First-principles data

RPBE on rescaled rev-vdW-DF2 geometries predicts that outward diffusion of H at the Si-terminated IrSi(011) surface (axes b < a < c, 1.3 H atoms/nm², from its most stable site 2.15 to 4.3 Å deep to that up to 2.15 Å deep) (remark: not checked against measurements; a whole plane shifted sideways, so it may depend on the slab's size) has an overall barrier (without zero-point energy) of 0.33 eV. ωB97M-V//r2SCAN+rVV10 predicts that the reaction N-H* + Hf(NEtMe)4 → N-Hf(NEtMe)3* + HNEtMe (first ligand exchange) on β-Si3N4(0001), surface coverage 6.0 NH2 nm⁻² and 6.0 NH nm⁻² (cell cross-section 1.50 nm² parallel to the surface) (remark: r2SCAN+rVV10 missed its lab check on barriers; includes a rearrangement after desorption) has an overall barrier (largest rise from any state to a later one, desorption included) of 0.92 eV. HSE06-D3(BJ)//r2SCAN+rVV10 gives the reaction O-H* + Hf(NEtMe)4 → O-Hf(NEtMe)3* + HNEtMe (first ligand exchange) on hydroxylated ZrO2 (monoclinic) (-111), 4.5 bridging OH/nm^2 (cell cross-section 1.33 nm² parallel to the surface) (remark: r2SCAN+rVV10 missed its lab check on barriers) an overall barrier (largest rise from any state to a later one, desorption included) of 0.44 eV. RPBE on rescaled rev-vdW-DF2 geometries gives C in-diffusion at Al/Co-terminated CoAl(110) (C coverage 1.5 × 10¹⁴ cm⁻², on-surface → subsurface (to 2.15 Å depth), lowest-energy site for each) (remark: not checked against measurements) an overall barrier (without zero-point energy) of 1.32 eV. RPBE//r2SCAN+rVV10 gives the etch step *WF3 + *F → WF4(g) (the W is an adatom, and takes F from the terrace) on W(110) with 8.0×10¹⁴ F/cm² on its terrace (simulation cell with a 1.13 nm² cross-section parallel to the surface) (remark: not checked against measurements; a higher saddle may lie on the way; a structure isn't fully relaxed) an overall barrier (largest rise from any state to a later one, desorption included) of 2.67 eV. HSE06-D3(BJ)//r2SCAN+rVV10 with a CCSD(T) cluster correction predicts that the etch step (*O)3Si(SH) + HF(g) + H2O(g) → (*O)2SiF(SH) + *OH + H2O(g) (HF breaking the Si-O back bond, with H2O as the proton's relay) on α-cristobalite SiO2(101) with 4.9 single silanols per nm² (1.63 nm² cell) (remark: r2SCAN+rVV10 missed its lab check on barriers; a better way to the gas may need less) has an overall barrier (largest rise from any state to a later one, desorption included) of 1.73 eV. r2SCAN+rVV10 gives the ligand transfer F* + Si(CH3)3(NMe2) → NMe2* + SiF(CH3)3, which hands NMe2 to a top Al atom (originally bonded to 3 O and 3 F) on fluorinated α-Al2O3(0001), with 15.3 F per nm² (1.37 nm² cell) (remark: this method missed its lab check on barriers; a higher saddle may lie on the way; a surface atom is also pulled from its site; the product has a lower form) an overall barrier (largest rise from any state to a later one, desorption included) of 2.93 eV. HSE06-D3(BJ)//r2SCAN+rVV10 gives the ligand transfer F* + AlCl(CH3)2 → CH3* + AlFCl(CH3), which hands CH3 to a top Hf atom (originally bonded to 5 F and 3 O; already with 1 CH3 in place of as many F) on HfO2(-111) (monoclinic, fluorinated surface, 18.3 F/nm²) (simulation cell with a 1.31 nm² cross-section parallel to the surface) (remark: r2SCAN+rVV10 missed its lab check on barriers; a higher saddle may lie on the way; a lower path may exist; a surface atom is also pulled from its site; the barrier may be largely the molecule's release from another site; the product has a lower form; the starting surface has a lower form; the surface is metastable, as it has a lower form) an overall barrier (largest rise from any state to a later one, desorption included) of 2.64 eV.